DFT results

1. bare Ge(100) in the p(2×2) buckled-dimer reconstruction, surface Ge atom (bonded to 3 Ge, and to Mg of the adsorbate; 0.2 Å below the adsorbate-free surface's top heavy atom; one of 2 alike) beside the adsorbed product of the step MgCp2 → Mg(C5H5)* + C5H5*, θ = 0.78 nm⁻²: HSE06 ΔSCF on r2SCAN+rVV10 geometries (remark: its lab check passed, but had no case like this; a 3p hole stands in for the 3d one; the product may have lower forms) binding energy Eb of the germanium 3d5/2 level with respect to the vacuum level of the surface without adsorbates (calibrated to one measured line) 33.27 eV, Ge 3d5/2 core-level shift with respect to the substrate line -0.55 eV